First-principles data

O18Rh6Sr5 (Im-3, #204)
functional: r2SCAN
net magnetization: 0.00 μ_B/atom

NiPZr2 (P2_1/m, #11)
functional: r2SCAN
net magnetization: 0.00 μ_B/atom